DFT results

compound & space group & system & theory & remark & work function φ [eV] \\
\hline
RhMg$_{2}$Si (11-20) surface & P6$_{3}$/mmc & 10.4 Å thick layer & rev-vdW-DF2 & - & 4.36 \\
WIr & - & (110) film, about 8 Å thick, with Rh for the outermost Ir & LDA & - & 4.60 \\
CuPt$_{2}$ & - & (0001) thin film, approximately 13 Å thick, with Pd on the outermost Pt sites & PBEsol & - & 5.35 \\
Zn$_{6}$HfSc$_{2}$ (10-10) surface & P6/mmm & 12.9 Å thick layer & optB88-vdW & - & 4.32 \\
AlPd$_{6}$Ba$_{2}$Sb (11-20) surface & R-3m & 6.8 Å thick layer & HISS & doubtful: the cells may differ in a second way, such as a distortion that only some of them made, so their differences needn't come from the stated change & 3.91 \\
ordered PdIn$_{0.5}$Ga$_{0.5}$ (10-10) surface & P6$_{3}$/mmc & 10.8 Å thick layer & HSE06 & - & 4.38 \\
AgAuScY (110) surface & P4mm & 4.9 Å thick layer & HSE06 & - & 3.47 \\
YZrP2 & R-3m & (10-10) surface, 6.6 Å film & r2SCAN+D3(BJ) & - & 3.80 \\
ScZrSe & - & (101) film, about 10 Å thick (on the ordered crystal's own axes), with Y for the outermost Sc & PBEsol & - & 3.26 \\
RuNb$_{2}$ (10-10) surface & P-3m1 & 11.7 Å thick layer & LDA & - & 4.18 \\
CuAgSr & - & (11-20) thin film, approximately 11 Å thick, with Pd on the outermost Ag sites & HSE06 & - & 3.08 \\
V2MoO6 & P42/mnm & (100) surface, 4.7 Å film & PBEsol & - & 5.47 \\
In2GaAs2Sb & P-3m1 & (10-10) surface, 13.6 Å film & v2-sregTM & - & 4.59 \\
Sc3Zn4Si2 & P-62m & (10-10) surface, 11.1 Å film & HSE06 & - & 3.36 \\
TaHfS2Se2 & - & 2D form & r2SCAN+rVV10 & - & 5.06 \\
GaInYLa (110) surface & P4mm & 13.0 Å thick layer & HSE06 & - & 3.44 \\
CoNb (010) surface & Pnma & 5.9 Å thick layer & r2SCAN & - & 4.50 \\
InPtRhSc (100) surface & I-4m2 & 8.5 Å thick layer & r2SCAN & - & 4.01 \\
InPtY$_{2}$ (110) surface & P4/mmm & 10.0 Å thick layer & rMS-RPBEl & - & 3.18 \\
GaRh$_{2}$CaSi (100) surface & P4/nmm & 8.2 Å thick layer & SOGGA & - & 3.92 \\
SnNi$_{2}$U$_{2}$ (100) surface & P4/mbm & 10.0 Å thick layer & PBEsol & - & 3.52 \\
Sc$_{3}$SiN & - & (100) thin film, slab thickness of about 9 Å, indexed in the ordered cell, Sc atoms nearest the surface replaced with Lu & HSE03+SOC & - & 2.80 \\
KYbS2 & - & (11-20) film, about 8 Å thick, with Cs for the outermost K & PBEsol & - & 4.16 \\
LiFePb2O6 & C2/c & (001) surface, 8.5 Å film & HSE06 & not the ground state & 6.20 \\